4-atom Mg cluster on the β-Si3N4(10-10) surface terminated by 4.5 NH2 and 4.5 NH per nm², most favorable lying-down configuration
functional: r2SCAN+rVV10
remark: may include a change of the surface itself; the flat form isn't level
minimum Mg-Mg interatomic distance in the cluster: 2.94 Å
shortest distance to a surface N atom: 2.17 Å
qB(cluster): 0.63 e
net spin magnetisation of the cluster by Hirshfeld partitioning: 0.2 Bohr magnetons
E_adh, frozen free-cluster reference (positive = bound): 2.41 eV

bixbyite In2O3, Ge-on-In substitution neighboring a Zn-on-In substitution, charge 0, on the In site with 6 O at 2.18 Å and the In site with 6 O at 2.13 to 2.23 Å, atom: Zn with 6 O at 2.03 to 2.55 Å, part of the defect
functional: PBEsol ΔSCF on r2SCAN geometries
remark: such values missed their lab check, which had only other elements
Zn 2p core-level binding energy shift relative to substitutional Zn on the In site in charge state -1: 0.52 eV

gallium zinc oxide (amorphous, 5 Ga per 1 Zn), Ga atom (neighbours O at 1.77, 1.85, 1.89 and 1.94 Å; nearest metal Ga at 2.79 Å; 2.57 Å from the defect) at an O vacancy (charge +2; the missing O was bonded to 3 Ga; nearest metals Ga at 1.6 Å, Ga at 2.2 Å, Ga at 2.6 Å, Ga at 3.3 Å and Ga at 3.4 Å)
functional: HSE06 on r2SCAN geometries
remark: such values missed their lab check; a learned potential made the glass; includes a lasting rearrangement of the glass; the sign means little, as η is near 1
NQCC C_Q for Ga-71: 25.9 MHz
asymmetry parameter η of the electric field gradient tensor: 0.95

dissociation of adsorbed Si3H8 into adsorbed SiH3SiH2SiH2 and H on Br-covered, Si-terminated tetragonal MoSi2(112) (6.5 Br nm⁻²), surface cell area 1.24 nm²
functional: optB88-vdW//rev-vdW-DF2
remark: the same calculation in rev-vdW-DF2 missed its lab check on clean surfaces' barriers; the surface itself rearranges; the layer rearranges into a higher form than its reference, and a lower one may exist; the layer has a lower arrangement that the search missed
reverse barrier referenced to the products adsorbed separately: 1.10 eV

clean (101)-oriented anatase-type TiO2 surface, surface Ti atom (bonded to 4 O, and to N of the adsorbate; 0.9 Å below the adsorbate-free surface's top heavy atom) beside the adsorbed product of the step Hf(NMe2)3* → Hf(NMe2)2* + NMe2* (earlier: Hf(NMe2)4 dissociates at its bond to NMe2), adsorbate coverage of 0.86 per nm²
functional: r2SCAN on r2SCAN+rVV10 geometries
remark: the product may have lower forms; less sure, as electrons probably drifted into a level that the hole pulls down
Bader atomic charge q(Ti) in the core-hole final state, hole charge counted: 1.98 e

free-standing rs-GaN(110) (bulk space group Fm-3m, thickness of 10 cation layers), (2×2) surface cell of 50 Å², 3 H2O adsorbed per side
functional: one-shot HSE06 on r2SCAN+rVV10 orbitals and geometries
remark: not checked against measurements; the film's outer layers changed phase; sensitive to the arrangement of H; the k-mesh can miss a band edge
ionisation potential averaged over the two faces: 4.39 eV
electron affinity averaged over both surfaces: 1.67 eV
calculated electronic band gap (counting any surface states): 2.72 eV

rhombohedral YOF (space group R-3m), Li on Y's site
functional: HSE06
remark: this charge state isn't settled
shortest Li–F bond length, q = +4: 1.92 Å
magnitude of the Li displacement from its lattice site for defect charge +4: 1.14 Å
shortest Li–F bond length, q = +3: 1.93 Å
magnitude of the Li displacement from its lattice site for defect charge +3: 1.15 Å
shortest Li–F bond length, q = +2: 1.99 Å
magnitude of the Li displacement from its lattice site for defect charge +2: 0.95 Å

loss of one H atom from adsorbed (CH3)2NNH2 to the Ir(111) surface, leaving CH3N(CH2)NH2* and H*, at a PF3 precoverage of 2.9 per nm², surface cell area 1.03 nm²
functional: optB88-vdW//rev-vdW-DF2
remark: the same calculation in rev-vdW-DF2 missed its lab check on clean surfaces' barriers
activation barrier relative to the adsorbed reactant: 1.05 eV
transition-state destabilisation relative to the clean surface, both energies referenced to the gas (positive = less stable): 0.02 eV

cubic calcium fluoride (CaF2) (space group Fm-3m), fluorine divacancy, energetically preferred configuration in each charge state
functional: DD-r2SCAN
remark: the supercell may bias an open shell's anisotropy; not checked against measurements
min. slope of formation energy vs. (001) biaxial tensile strain across orientational variants of the defect, q = -1, EF = VBM: -88 meV/%
max. slope of formation energy vs. (001) biaxial tensile strain across orientational variants of the defect, q = -1, EF = VBM: -74 meV/%
lowest slope of formation energy vs. tensile strain among defect orientations, uniaxial stress along [110], charge -1, Fermi level at the valence band maximum: -36 meV/%
maximum strain derivative of the defect formation energy over orientations, uniaxial tension along [110], charge state -1, Fermi level at the VBM: -13 meV/%

CuInP2S6-type AgAlP2Se6 monolayer, polarization up, relaxed from polar initial positions
functional: r²SCAN
remark: the same calculation in r2SCAN+rVV10 missed its lab check; it has no polar well
out-of-plane displacement of the mobile cation from the layer midplane, positive upward: 0.001 Å

SiH3N(CH3)2(ads) → SiH2N(CH3)2(ads) + H(ads) on C54 TiSi2(111) (Si termination, N(CH3)2 precoverage 3.7 nm⁻²), surface cell area 1.36 nm²
functional: harmonic transition-state theory on rev-vdW-DF2
remark: this method missed its lab check on clean surfaces' barriers; an adsorbed state may be short-lived; it may split as it lands; the layer rearranges into a higher form than its reference, and a lower one may exist; may be too fast, as any rise to the separated fragments isn't counted
decadic logarithm of the forward rate coefficient in s⁻¹ at 200 °C: 5.4
decadic logarithm of the forward rate coefficient in s⁻¹ at 300 °C: 6.2
decadic logarithm of the forward rate coefficient in s⁻¹ at 400 °C: 6.7

SiH3CH3 adsorbed on CoSi2(110) exposing both Co and Si atoms
functional: rev-vdW-DF2
remark: some starts fell apart, so it may be short-lived
intra-adsorbate C–H bond length: 1.10 Å
intra-adsorbate C–Si bond length: 1.88 Å
max. Si-H bond length (adsorbate): 1.50 Å